First-principles data

r²SCAN+rVV10 run on hydroxylated monoclinic HfO2(-111), with 2.3 terminal OH and 2.3 bridging OH per nm², reaction O-H* + HfCp(NMe2)3 → O-Hf(C5H5)(NMe2)2* + HNMe2 (HfCp(NMe2)3 = (cyclopentadienyl)tris(dimethylamido)hafnium), 1.31 nm² cell (remark: not checked against measurements) finished: energy change of reaction from isolated reactants to adsorbed products = -1.67 eV, ΔE_rxn (separated reactants → separated products) = -0.88 eV, energy required to desorb the gaseous product = 0.79 eV
optB88-vdW//r²SCAN+rVV10 run on TiN (100), bare, reaction [C3H5O]* + Ru(tmm)(CO)3 → [C3H5O]Ru(tmm)(CO)2* + CO (Ru(tmm)(CO)3 = tricarbonyl(trimethylenemethane)ruthenium) at a full inhibitor layer of acetone (bound by acetone → C3H5O* + ½ H2; 3.4 per nm²), 1.78 nm² cell (remark: not checked against measurements) finished: ΔE_rxn (separated reactants → separated products) = 1.41 eV